Computed values

Compound & System & Method & Remark & Result \\
\hline
low-density a-InGaZnO4 (ρ = 5.53 g/cm³) & In atom (bonded to 6 O; 3.91 Å from the defect) at interstitial H (charge -1; as a hydroxyl; nearest metals Zn at 2.4 Å, Ga at 2.5 Å, In at 2.5 Å, In at 2.8 Å and Ga at 3.2 Å) & LAK on r2SCAN geometries & such values missed their lab check, which had only other elements; a learned potential made the glass; metals trap two of the electrons, and in HSE06 such forms are almost never as stable as charge +1; includes a lasting rearrangement of the glass & ¹¹⁵In quadrupolar coupling constant C_Q -203 MHz \\
amorphous 10:1:1 indium-gallium-zinc oxide & In atom (bonded to 6 O; 3.31 Å from the defect) at an O vacancy holding one H (charge -1; as H on metal; the missing O was bonded to 4 In; nearest metals In at 1.7 Å, In at 1.9 Å, In at 2.2 Å, In at 3.1 Å and In at 3.7 Å) & LAK on r2SCAN geometries & such values missed their lab check, which had only other elements; a learned potential made the glass; it may ionize in a larger cell; metals trap two of the electrons, and in HSE06 such forms are almost never as stable as charge +1 & ¹¹⁵In quadrupolar coupling constant C_Q 154 MHz \\
amorphous 3:1:1 indium-gallium-zinc oxide & In atom (bonded to 5 O at 2.06 to 2.19 Å), defect-free, melt-quenched sample 1 & HSE06 on r2SCAN geometries & such values missed their lab check, which had only other elements; a learned potential made the glass; the sign means little, as η is near 1 & ¹¹⁵In quadrupolar coupling constant C_Q -108 MHz \\
amorphous 5:1:6 indium-gallium-zinc oxide & In atom (bonded to 6 O; 3.72 Å from the defect) at an O vacancy holding one H (charge -1; as H on metal; the missing O was bonded to 4 In; nearest metals In at 1.7 Å, In at 2.2 Å, In at 2.3 Å, In at 2.6 Å and In at 3.7 Å) & HSE06 on r2SCAN geometries & such values missed their lab check, which had only other elements; a learned potential made the glass; it may ionize in a larger cell; metals trap two of the electrons, and in HSE06 such forms are almost never as stable as charge +1; the sign means little, as η is near 1 & ¹¹⁵In quadrupolar coupling constant C_Q -190 MHz \\
amorphous In-Zn oxide (In:Zn = 2:1) & In atom (bonded to 6 O at 2.05 to 2.37 Å), defect-free, quenched sample 1 & LAK on r2SCAN geometries & such values missed their lab check, which had only other elements; a learned potential made the glass; the sign means little, as η is near 1 & ¹¹⁵In quadrupolar coupling constant C_Q 224 MHz \\
a-In2O3 & In atom (bonded to 5 O at 2.09 to 2.28 Å), defect-free, melt-quenched sample 1 & DFT (r2SCAN) & such values missed their lab check, which had only other elements; a learned potential made the glass & ¹¹⁵In quadrupolar coupling constant C_Q 267 MHz; asymmetry η_Q of the quadrupole coupling tensor 0.60 \\
amorphous 5:1:3 indium-gallium-zinc oxide & In atom (bonded to 6 O; to 5 O without the defect; 3.31 Å from the defect) at interstitial H (charge -1; as H on metal; nearest metals In at 1.8 Å, In at 2.1 Å, Zn at 2.3 Å, In at 3.2 Å and In at 3.3 Å) & HSE06 on r2SCAN geometries & such values missed their lab check, which had only other elements; a learned potential made the glass; usually not the lowest form at this charge; includes a lasting rearrangement of the glass & ¹¹⁵In quadrupolar coupling constant C_Q 190 MHz \\
amorphous 4:1:1 indium-gallium-zinc oxide & In atom (bonded to 4 O and 1 H; to 5 O without the defect; 1.82 Å from the defect) at interstitial H (charge -1; as H on metal; nearest metals Zn at 1.6 Å, In at 1.8 Å, In at 3.0 Å, Ga at 3.2 Å and In at 3.2 Å) & DFT (r2SCAN) & such values missed their lab check, which had only other elements; a learned potential made the glass; usually not the lowest form at this charge & ¹¹⁵In quadrupolar coupling constant C_Q -347 MHz; asymmetry η_Q of the quadrupole coupling tensor 0.48 \\